DFT results

## monoclinic NiAgCu₂ (P2), +4.5% biaxial strain in the (001) plane
DFT-PBEsol results
cell parameter a: 4.653 Å
cell parameter along the b axis: 5.518 Å
lattice parameter c: 4.357 Å
mass per unit volume: 9.279 g/cm^3
mean nearest-neighbour distance: 2.567 Å
shortest Cu nearest-neighbour distance: 2.546 Å